First-principles data

In3 La3 Pt2 (No. 189), (10-10) facet, 13.5 Å slab
functional: DFT (PBEsol)
electronic density of states near the Fermi level (within about 0.2 eV): 0.709 states/eV per atom

ZrTa5Nb4 (P4/mmm), (110) surface, 9.3 Å film
functional: DFT (PBEsol)
specific surface energy: 2.29 J/m2